First-principles data

intermetallic BaSn₅ (P6/mmm), after r2SCAN structural relaxation
functional: HSE06 + Boltzmann transport with a constant mean free path
remark: the same calculation in r2SCAN missed its lab check; so anisotropic that a polycrystal's value can lie far from the mean
ordinary RH (B ∥ a, B → 0, 295 K): 1.02 ×10⁻¹⁰ m³/C
low-field ordinary RH (295 K, H ∥ c): -0.074 ×10⁻¹⁰ m³/C
directional mean of the ordinary Hall coefficient for ωcτ ≪ 1 at 295 K (RH < 0 for electrons): 0.653 ×10⁻¹⁰ m³/C

B2 LuPd, after r2SCAN structural relaxation
functional: HSE06
ballistic conductance per unit area across the (001) plane: 0.797 ×10¹⁵ S/m²
ballistic conductance per unit area across the (110) plane: 0.901 ×10¹⁵ S/m²
ballistic conductance per unit area across the (111) plane: 0.942 ×10¹⁵ S/m²

gaseous NbF5(NH3), name: amminepentafluoroniobium
functional: ωB97M-V//ωB97X-D3(BJ)
Nb 4d contribution to the orbital occupied by the extra electron at the optimized anion geometry: 70 %
F 2p contribution to the orbital occupied by the extra electron at the optimized anion geometry: 20 %
fraction of the excess-electron orbital not spanned by the occupied free-atom shells at the anion equilibrium geometry: 10 %
RMS radius of the excess-electron orbital in the relaxed anion: 1.3 Å

rhodium (Fm3̄m), one phosphorus atom captured by a single vacancy, nearest neighbors of P: 12 Rh
functional: r2SCAN
remark: rough, from a coarse k-mesh
Ω_rel: -1.9 Å^3

bare Ru(0001), reaction [C6H15O3Si]* + Hf(NEtMe)4 → NEtMe* + [C6H15O3Si]Hf(NEtMe)3* (Hf(NEtMe)4 = tetrakis(ethylmethylamido)hafnium) at a full inhibitor layer of trimethoxy(propyl)silane (bound by Si(nPr)(OMe)3 → SiC6H15O3* + ½ H2; 1.9 per nm²), 1.57 nm² cell, gas at 10 Pa
functional: transition-state theory on optB88-vdW//r²SCAN+rVV10
remark: not checked against measurements; with estimated vibrations
base-10 logarithm of the unimolecular rate constant from the adsorbed state in s⁻¹ at 250 °C: -15.8

bare W(110), reaction HfCp(NMe2)3 → C11H22HfN3* + H* (by C-H scission; HfCp(NMe2)3 = (cyclopentadienyl)tris(dimethylamido)hafnium) at a full inhibitor layer of bis(dimethylamino)dimethylsilane (bound by SiMe2(NMe2)2 → SiC4H12N* + C2H6N*; 1.3 per nm²), 1.48 nm² cell, gas at 10 Pa
functional: transition-state theory on rev-vdW-DF2//r²SCAN+rVV10
remark: not checked against measurements; the inhibitors move aside, over an unknown barrier; with estimated vibrations
Arrhenius activation energy of the surface reaction starting from the adsorbed state at 250 °C: 1.34 eV
base-10 logarithm of the unimolecular rate constant from the adsorbed state in s⁻¹ at 250 °C: -4.7
decadic logarithm of the reverse reaction rate constant, k in s⁻¹, at 250 °C: 4.5
log10 of the probability of reaction per gas-surface collision at 250 °C: -19.0

free-standing monolayer h-BN with a single N vacancy, in a periodic sheet of 71 atoms
functional: RPBE-D3(0) on r²SCAN+rVV10 geometries
total magnetization: 1 Bohr magnetons

clean TiN (100) facet, reaction MoF6 → MoF5* + F* at a full inhibitor layer of aniline (bound by aniline → C6H6N* + ½ H2; 4.5 per nm²), 1.78 nm² periodic slab model
functional: r²SCAN+rVV10
TS bond length of the reacting Mo–F pair: 2.59 Å
TS bond length of the reacting F–Ti pair: 1.85 Å

CoSi (P213), free-standing 1.1 nm thick (100) film, 20 atomic layers, both faces Co/Si-terminated and cut 0.87 Å above the next Co/Si layer
functional: r2SCAN
remark: magnetic here, unlike the bulk, perhaps spuriously; functionals differ widely on its moments
largest local magnetic moment on any atom: 0.85 Bohr magnetons
min. on-site moment μ_min (negative if antiparallel to μ_max): -0.19 Bohr magnetons
net magnetic moment per 20-atom cell (sum of atomic moments): 2.74 Bohr magnetons

amorphous In-Zn oxide (In:Zn = 1:1), O atom (bonded to 3 In and 1 Zn at 1.93 to 2.48 Å), defect-free, quenched sample 1
functional: HSE06 on r²SCAN geometries
remark: such values missed their lab check; a learned potential made the glass
¹⁷O quadrupolar coupling constant C_Q: -2.28 MHz

B + V system (two neutral atoms in free space), state: lowest found, energy reference: free atoms
functional: scalar-relativistic LDA
remark: not checked against measurements
two-body interaction energy at 0.8 Å separation: 50.78 eV
two-body interaction energy at 0.9 Å separation: 28.08 eV
two-body interaction energy at 1 Å separation: 15.11 eV
two-body interaction energy at 1.1 Å separation: 7.704 eV
two-body interaction energy at 1.2 Å separation: 3.341 eV
two-body interaction energy at 1.3 Å separation: 0.537 eV

a-HfO₂ on a-InGa₃Zn₂O₈, model's 6 O atoms bonded to one Ga, one In and one Zn in the amorphous InGa3Zn2O8 in a stack
functional: PBEsol on HSE06 geometries
remark: atoms' shifts narrowly missed their lab check; one small model of the interface
mean initial-state O 1s BE shift vs. the mean line inside the a-InGa₃Zn₂O₈: -0.38 eV
minimum O 1s binding energy shift without final-state screening, measured from the average line inside the amorphous InGa₃Zn₂O₈: -0.72 eV
maximum initial-state O 1s binding energy minus the corresponding average inside the amorphous InGa₃Zn₂O₈: 0.03 eV

low-density amorphous InGaZnO₄ (4.75 g/cm³), O atom (bonded to 1 In, 2 Ga and 1 Zn; 3.30 Å from the defect) at interstitial H (charge -1; as a hydroxyl; nearest metals Ga at 2.4 Å, Zn at 2.5 Å, In at 2.5 Å, Zn at 3.0 Å and In at 3.0 Å)
functional: r2SCAN
remark: such values missed their lab check; a learned potential made the glass; it may ionize in a larger cell; metals trap two of the electrons, and in HSE06 such forms are almost never as stable as charge +1
¹⁷O quadrupolar coupling constant C_Q: -3.55 MHz
asymmetry parameter of the nuclear quadrupole interaction: 0.23

unsupported 6-cation-layer (100) slab cleaved from ferroelectric o-HfO₂ (Pca21), polar axis c, 1×2 cell, bare, doped with 1 Al for Hf and 1 interstitial H per 51 Å² cell, dopants in the second cation layer
functional: PBEsol on r²SCAN+rVV10 geometries
remark: the same calculation in r2SCAN+rVV10 missed its lab check; includes a lasting rearrangement of the host; the doped film is only metastable with the dopants in the middle
Al segregation energy with respect to the middle of the slab (negative values favor segregation): -0.916 eV per Al

α-cristobalite SiO2(101) with 4.9 single silanols per nm², after adsorbing 2.5 HF per nm², removal of one surface atom as H2O(g), 1.63 nm² cell
functional: r²SCAN+rVV10
remark: not checked against measurements; an upper bound
removal energy at the easiest site found, with any ligands taken from the surface: 0.84 eV

m-zirconia, arsenic on the zirconium site, charge 0, spin 1/2, about C1 symmetry, nucleus: O with 1 As at 1.81 Å and 2 Zr at 2.16 to 2.21 Å, 1.81 Å from the atom with the most spin
functional: DD-PBE0 on HSE06 geometries
remark: this charge is never the stable one
¹⁷O isotropic hyperfine coupling constant: -43.3 MHz
b(¹⁷O) in A∥ = a + 2b: -22.1 MHz
electric quadrupole interaction constant eQV_zz/h of O-17: -6.40 MHz
atomic spin population (Voronoi partitioning): 0.126 electrons

amorphous In-Ga oxide (In:Ga = 1:2), O atom (neighbours Ga at 1.89 Å (which has 5 O), Ga at 1.93 Å (5 O), In at 2.05 Å (4 O); 3.0 Å from the defect) at an O vacancy holding two H (charge 0; as two H on metals; the missing O was bonded to 1 In and 2 Ga; nearest metals Ga at 1.9 Å, In at 2.4 Å, In at 3.1 Å, Ga at 3.3 Å and Ga at 3.4 Å)
functional: HSE06 ΔSCF on r²SCAN geometries
remark: not checked against measurements; a learned potential made the glass; includes a lasting rearrangement of the glass
O 1s core-level shift (CLS) from the mean O binding energy in the pristine film: -0.72 eV

diamond cubic silicon (Fd3̄m), gallium–tin complex (Ga_Si–Sn_Si), charge 0, spin 1/2, about C3v symmetry, nucleus: Sn with 3 Si at 2.53 Å and 1 Ga at 2.66 Å, part of the defect and with the most spin
functional: DD-PBE0 on HSE06 geometries
remark: probably depends on the cell's size; the isotropic part lacks core polarization
isotropic component of the tin-119 hyperfine tensor: -125 MHz
anisotropic part (A∥ − a)/2 of the ¹¹⁹Sn hyperfine interaction: -174 MHz

intermetallic IrIn₂ (Fddd), r2SCAN-relaxed structure, a < b < c
functional: r²SCAN with spin–orbit coupling
ballistic conductance per unit area across the (111) plane: 0.505 ×10¹⁵ S/m²

aqueous-phase reaction of F⁻ with SiHF₂-SiH₃ (Si cluster model) that breaks the Si-Si bond, 3 added explicit waters, c(etchant) = 1 mol/L, along the associative path
functional: PBE0-D3(BJ)/SMD//B3LYP-D4
remark: this method missed its lab check
Δ‡G at 25 °C (greatest increase from the reactants or any preceding local minimum): 68.5 kJ/mol
log₁₀(k_TST/s⁻¹) per bond (25 °C, [etchant] = 1 M): 0.8

loss of one H atom from adsorbed CHNH to the Co/Si-terminated CoSi₂(110) surface, leaving HCN* and H*
functional: rev-vdW-DF2
remark: not checked against measurements
energy of reaction with all species adsorbed separately: 0.56 eV

Sb adatom on a free-standing 1T-HfS₂ monolayer containing a single top-layer S vacancy, at its adsorption site for approach from above
functional: r²SCAN+rVV10
remark: this method missed its lab check
height above the mid-plane of the sheet: 2.06 Å

N on O's site in a stack of monoclinic HfO2(010) between Mo(110) electrodes, 1.4 Å from the electrode's outer plane at interface 1, at a site bonded to 2 Hf + 2 Mo, 9.4×10¹³ per cm²
functional: r2SCAN
remark: one site in one model
Bader electrons gained by the electrode from the defect: -0.25
d(N–Mo), shortest bond of the N atom: 2.07 Å
net Bader charge of the N atom: -1.61 e

bixbyite indium oxide (Ia3̄), interstitial nitrogen atom, in the lowest-lying minimum on its diffusion path
functional: r2SCAN
remark: a rival form or path lies close; not checked against measurements
lowest principal value of the elastic dipole tensor for q = +3, EF = E_VBM (positive = expansive): 16.2 eV
intermediate principal component of the defect elastic dipole in charge state +3, Fermi energy at the valence-band maximum, positive for a defect that expands the host: 18.5 eV
largest principal value of the elastic dipole tensor in charge state +3 with the Fermi level at the VBM (positive for lattice expansion): 20.7 eV